Simulation summary

r2SCAN run on ilmenite-type ZnSiO3, (10-11)-oriented surface, O-terminated, with Si beneath, from the bulk band edges finished: ionization potential (IP) = 8.54 eV
r2SCAN run on monoclinic Li1 O6 Os1 Sm2 [P2_1/c, monoclinic], (001)-oriented surface, terminated by a half layer of Sm2O2, with 2 O, LiOs, 2 O, Sm2O2 and 2 O beneath, from the bulk band edges (remark: 4f levels left out) finished: ionization potential (IP) = 3.03 eV
r2SCAN run on triclinic Bi1 O4 Zr1 [P-1, triclinic], (010)-oriented surface, terminated by a half layer of O, with a half layer of O and Bi beneath, from the bulk band edges finished: ionization potential (IP) = 5.78 eV
r2SCAN run on InAlO3 [P63/mmc], (10-12) surface, ending in half a plane of O over AlO, from the bulk band edges finished: ionization potential (IP) = 8.12 eV
HSE06 run on wurtzite MnSe, (10-10)-oriented surface, MnSe-terminated, with MnSe beneath, from the bulk band edges finished: ionization potential (IP) = 6.82 eV
HSE06 run on cubic B6 O13 Zn4 [I-43m, cubic], (110)-oriented surface, terminated by a half layer of Zn, with 3 O beneath, from the bulk band edges finished: ionization potential (IP) = 8.66 eV
HSE06 run on Sr2GeO4 [Fddd], (111) surface, ending in Sr over O, from the bulk band edges finished: ionization potential (IP) = 4.56 eV
r2SCAN run on orthorhombic Ga1 O6 Y3 [Cmc2_1, orthorhombic], (010)-oriented surface, terminated by 2 O, with O and 3 Y beneath, from the bulk band edges finished: ionization potential (IP) = 7.21 eV
HSE06 run on monoclinic Bi1 Ca1 O3 [P2_1/c, monoclinic], (10-1)-oriented surface, O-terminated, with O and O beneath, from the bulk band edges finished: ionization potential (IP) = 5.32 eV
r2SCAN run on Ca3GeO [Pnma], (100) surface, ending in Ca over CaGeO, from the bulk band edges (remark: The ionisation energy lies outside the usual range, so it may be wrong) finished: ionization potential (IP) = 1.75 eV
r2SCAN+rVV10 run on triclinic C11H10Cl2CuIN2S2 [P-1, triclinic], (010)-oriented surface, H-terminated, with S, C and CHS beneath, from the bulk band edges finished: ionization potential (IP) = 3.92 eV
r2SCAN+rVV10 run on monoclinic La4 N2 Se3 [C2/c, monoclinic], (110)-oriented surface, Se-terminated, with La beneath, from the bulk band edges finished: ionization potential (IP) = 5.06 eV